Crystal, System, Theory, Remark, Energy of the uncleaved crystal above the bulk monoclinic phase (space group P21/c) [meV per cation]
isolated slab with 16 metal-atom layers built from bulk ferroelectric Pca21 HfO₂ in the (011) orientation, "polar axis along c, clean surfaces, labeled by the as-cut polarization", PBEsol on r²SCAN+rVV10 geometries, not checked against measurements, 60.0
"free-standing Hf₀.₅Zr₀.₅O₂ slab (parent phase: tetragonal P42/nmc, orientation: (112), cation layers: 8)", "orientation referred to a 3.6 Å × 3.6 Å × 5.2 Å cell, cation planes alternately Hf and Zr, 1 surface O per 37 Å² on each face replaced with 2 Cl apiece", PBEsol on r²SCAN+rVV10 geometries, not checked against measurements, 106.6
isolated slab with 2 metal-atom layers built from bulk ferroelectric Pca21 ZrO₂ in the (001) orientation, "c is the polar axis, F⁻ adsorption on the positive side and F-for-O substitution on the negative side, each at 1 per 27 Å², sides assigned from the as-cleaved polarization", one-shot HSE06 on r²SCAN+rVV10 orbitals and geometries, not checked against measurements, 62.4